DFT results

* tetragonal aluminum arsenide in P42/mnm, tetragonal: PBEsol on HSE06 bands+SOC directionally averaged electron mobility at 300 K 642.6 cm²/(V s), ab-plane electron mobility μ_e at T = 300 K 692.5 cm²/(V s), c-axis component of the electron mobility tensor at 300 K 543.0 cm²/(V s), hole mobility at 300 K averaged over x, y and z 168.7 cm²/(V s), 300 K ab-plane hole mobility μ_h 205.5 cm²/(V s), μ_h (∥ c, 300 K) 95.03 cm²/(V s) [lab value: AlAs (F-43m): electron mobility = 294 cm²/(V s) (300 K, Hall mobility, relatively pure samples); AlAs (cubic, F-43m): electron mobility = 180 cm²/(V s) (300 K); AlAs (zincblende, F-43m): hole mobility = 0.02 m²/(V s) (298 K), hole mobility = 200 cm²/(V s) (300 K, intrinsic)]
* rock-salt calcium selenide in Fm-3m, cubic, uniaxially strained by +1.5% along [111]: PBEsol on HSE06 bands+SOC directionally averaged electron mobility at 300 K 65.98 cm²/(V s), electron mobility μ_e in the loading direction at T = 300 K 65.80 cm²/(V s), mean electron mobility transverse to the applied stress at 300 K 66.06 cm²/(V s), hole mobility at 300 K averaged over x, y and z 41.60 cm²/(V s), hole mobility along the stress direction at 300 K 31.21 cm²/(V s), average hole mobility perpendicular to the stress at 300 K 46.80 cm²/(V s)
* α-molybdenum ditelluride, -2% (0001) biaxial strain: PBEsol on HSE06 bands+SOC (remark: doubtful) directionally averaged electron mobility at 300 K 189.4 cm²/(V s), 300 K electron mobility averaged within the strain plane 183.0 cm²/(V s), 300 K electron mobility, perpendicular to the plane of strain 202.2 cm²/(V s)
* BeO in P42/mnm: PBEsol on HSE06 bands+SOC directionally averaged electron mobility at 300 K 440.5 cm²/(V s), ab-plane electron mobility μ_e at T = 300 K 415.1 cm²/(V s), c-axis component of the electron mobility tensor at 300 K 491.2 cm²/(V s)
* trigonal Mg3CdO4 in P3m1, trigonal: PBEsol on HSE06 bands+SOC directionally averaged electron mobility at 300 K 110.7 cm²/(V s), ab-plane electron mobility μ_e at T = 300 K 118.8 cm²/(V s), c-axis component of the electron mobility tensor at 300 K 94.47 cm²/(V s)
* cubic LiScAuGa in F-43m, cubic: PBEsol on HSE06 bands+SOC directionally averaged electron mobility at 300 K 82.22 cm²/(V s), hole mobility at 300 K averaged over x, y and z 231.7 cm²/(V s)
* tetragonal AlBP2 in P-4m2, tetragonal, uniaxially strained by -0.5% along [110]: PBEsol on HSE06 bands+SOC directionally averaged electron mobility at 300 K 376.8 cm²/(V s), electron mobility μ_e in the loading direction at T = 300 K 263.9 cm²/(V s), mean electron mobility transverse to the applied stress at 300 K 433.3 cm²/(V s), hole mobility at 300 K averaged over x, y and z 502.5 cm²/(V s), hole mobility along the stress direction at 300 K 500.4 cm²/(V s)
* rhombohedral aluminium carbide in R-3m, rhombohedral, -1.5% (11-20) biaxial strain: PBEsol on HSE06 bands+SOC directionally averaged electron mobility at 300 K 192.8 cm²/(V s), 300 K electron mobility averaged within the strain plane 75.99 cm²/(V s), 300 K electron mobility, perpendicular to the plane of strain 426.4 cm²/(V s), hole mobility at 300 K averaged over x, y and z 54.94 cm²/(V s), 300 K average hole mobility in the plane of the applied strain 67.13 cm²/(V s), μ_h (300 K, perpendicular to the strained plane) 30.55 cm²/(V s)
* rhombohedral IGZO in R3m, rhombohedral: PBEsol on HSE06 bands+SOC directionally averaged electron mobility at 300 K 329.0 cm²/(V s), ab-plane electron mobility μ_e at T = 300 K 347.9 cm²/(V s), c-axis component of the electron mobility tensor at 300 K 291.2 cm²/(V s) [lab value: InGaZnO4 (amorphous): electron mobility = 20.8 cm²/(V s) (7.7e+19 carriers per cm³, 298 K, Hall mobility, n-type, nominal target composition, film Zn content differs, van der Pauw), electron mobility = 2.5 cm²/(V s) (Hall mobility, low-quality film (low laser fluence), as deposited, 3-5e19 carriers per cm3), electron mobility = 15 cm²/(V s) (Hall mobility, high-quality film, as deposited, 3-5e19 carriers per cm3)]
* trigonal CaZn2S2Te in P3m1, trigonal: PBEsol on HSE06 bands+SOC directionally averaged electron mobility at 300 K 218.6 cm²/(V s), ab-plane electron mobility μ_e at T = 300 K 220.7 cm²/(V s), c-axis component of the electron mobility tensor at 300 K 214.5 cm²/(V s), hole mobility at 300 K averaged over x, y and z 59.94 cm²/(V s), 300 K ab-plane hole mobility μ_h 89.85 cm²/(V s), μ_h (∥ c, 300 K) 0.119 cm²/(V s)
* Sc2GaN3 in P-3m1, -0.5% biaxial strain in the (0001) plane: PBEsol on HSE06 bands+SOC directionally averaged electron mobility at 300 K 390.7 cm²/(V s), 300 K electron mobility averaged within the strain plane 399.5 cm²/(V s), 300 K electron mobility, perpendicular to the plane of strain 373.2 cm²/(V s), hole mobility at 300 K averaged over x, y and z 201.2 cm²/(V s), 300 K average hole mobility in the plane of the applied strain 87.65 cm²/(V s), μ_h (300 K, perpendicular to the strained plane) 428.4 cm²/(V s)
* orthorhombic B4P2AsSb in Amm2, orthorhombic, external pressure of 5 GPa: PBEsol on HSE06 bands+SOC (remark: doubtful) directionally averaged electron mobility at 300 K 791.3 cm²/(V s), hole mobility at 300 K averaged over x, y and z 2501 cm²/(V s)